Calculated properties

bare W(110) surface, reaction MoCl5 → MoCl4* + Cl* at a full inhibitor layer of 1,2,4-triazole (bound by triazole → C2H3N3*; 2.7 per nm²), less one molecule per cell,, 1.48 nm² cell by r2SCAN+rVV10 → Mo–Cl distance between the reacting atoms in the transition state 2.81 Å, Cl–W distance between the reacting atoms in the transition state 2.76 Å